r2SCAN+rVV10 gives TaHfN$_2$ [P4/mmm, no. 123] a density of 14.62 g/cm³, a formation energy with respect to competing phases of 214 meV per atom, a cohesive energy of 7.66 eV per atom and a DOS(E$_F$) of 0.38 per eV per atom.